Calculated properties

BaNb5O8 [P4/m]; v2-sregTM; density of states within about 0.4 eV of the Fermi energy 0.185 states/eV per atom
BaMg6Ga4 [P-6m2]; DFT (r2SCAN); density of states within about 0.4 eV of the Fermi energy 0.298 states/eV per atom
MoRu5 [P-6m2], substitutional Ni impurity at the Ru site (Ni_Ru) (site 4 of 6), 3.33% Ni substitution; DFT-PBEsol; density of states within about 0.4 eV of the Fermi energy 0.907 states/eV per atom
Sc5BiSb3Te [Cm]; GAM; density of states within about 0.4 eV of the Fermi energy 0.349 states/eV per atom
Ca2Ag3AlSn4 [C222], substitutional Pb impurity at the Sn site (Pb_Sn) (site 3 of 3), 1 out of 12; TM; density of states within about 0.4 eV of the Fermi energy 0.229 states/eV per atom
Pd2AgSn [P4/mmm]; DFT-PBEsol; density of states within about 0.4 eV of the Fermi energy 0.459 states/eV per atom
V8Zn [I4/mmm]; DFT-PBEsol; density of states within about 0.4 eV of the Fermi energy 1.235 states/eV per atom
A15 W3Si; AM05; density of states within about 0.4 eV of the Fermi energy 0.431 states/eV per atom
Ta2RhC [R-3m], V substituting for Ta, 1 in 14; HSE12; density of states within about 0.4 eV of the Fermi energy 0.347 states/eV per atom
Rb2NbCl6 [Fm-3m], substitutional Bi impurity at the Nb site (Bi_Nb), 1 out of 4; r²SCAN+SOC (remark: doubtful: the average over energy may be far from the value at the Fermi level itself, and can even change the other way); density of states within about 0.4 eV of the Fermi energy 0.605 states/eV per atom
TaS2 [R-3m]; r²SCAN-L; density of states within about 0.4 eV of the Fermi energy 0.479 states/eV per atom
Si8CGe7 [Pm], Ga substituting for Si (site 3 of 8), 1 in 16; r²SCAN+D3(BJ); density of states within about 0.4 eV of the Fermi energy 0.127 states/eV per atom
Ba2RuRhGe2 [P-4m2], neutral Rh antisite on the Ru site (Rh_Ru), 24 atoms per supercell; vdW-DF2; density of states within about 0.4 eV of the Fermi energy 0.597 states/eV per atom
Ru2RhCo5 [P3m1], substitutional Fe impurity at the Ru site (Fe_Ru) (site 1 of 2), 25% Fe substitution; SCAN+rVV10; density of states within about 0.4 eV of the Fermi energy 0.965 states/eV per atom; spin polarisation of the electronic states near the Fermi level -29.77 %; M_tot per cell 21.75 μ_B; largest atomic spin magnetic moment 2.888 μ_B
SrCoRuGe2 [I-4m2]; DFT (r2SCAN); density of states within about 0.4 eV of the Fermi energy 0.497 states/eV per atom
VMnGaC [P-3m1], neutral Mn monovacancy (v_Mn), 32 atoms per supercell; DFT (r2SCAN); density of states within about 0.4 eV of the Fermi energy 0.407 states/eV per atom; spin polarisation of the electronic states near the Fermi level -16.36 %; M_tot per cell 15.74 μ_B; largest atomic spin magnetic moment 2.541 μ_B
Nb2Fe3Co [R-3m], substitutional Pt impurity at the Co site (Pt_Co), 1 out of 4; DFT-PBEsol; density of states within about 0.4 eV of the Fermi energy 1.273 states/eV per atom; spin polarisation of the electronic states near the Fermi level 1.62 %; M_tot per cell 11.62 μ_B; largest atomic spin magnetic moment 1.167 μ_B
Ba8Sb5Te [I-4], neutral Sb monovacancy (V_Sb) (site 2 of 2), 28 atoms per supercell; optB88-vdW (remark: doubtful: the average over energy may be far from the value at the Fermi level itself, and can even change the other way); density of states within about 0.4 eV of the Fermi energy 0.119 states/eV per atom
bcc Au, substitutional Cr (Cr_Au), 12.5% Cr substitution; DFT (LDA); density of states within about 0.4 eV of the Fermi energy 0.385 states/eV per atom; spin polarisation of the electronic states near the Fermi level 39.64 %; M_tot per cell 4.145 μ_B; largest atomic spin magnetic moment 3.363 μ_B
YRh2PdGa4 [R-3m], neutral Ga monovacancy (V_Ga) (10-fold site), 32 atoms per supercell; DFT-PBEsol; density of states within about 0.4 eV of the Fermi energy 0.427 states/eV per atom
Hf4ZrTiN6 [P3]; optPBE-vdW; density of states within about 0.4 eV of the Fermi energy 0.285 states/eV per atom
ZrCu2Sn [P63/mmc], neutral Cu antisite on the Sn site (Cu_Sn), 32 atoms per supercell; SOGGA; density of states within about 0.4 eV of the Fermi energy 0.240 states/eV per atom
MgNi4Al8 [C2/m], neutral Mg antisite on the Ni site (Mg_Ni), 26 atoms per supercell; hybrid DFT (HSE06); density of states within about 0.4 eV of the Fermi energy 0.236 states/eV per atom
enargite-type Cu3SbS4, substitutional Sn impurity at the Cu site (Sn_Cu) (site 2 of 2), 1 out of 12; DFT-PBEsol; density of states within about 0.4 eV of the Fermi energy 0.439 states/eV per atom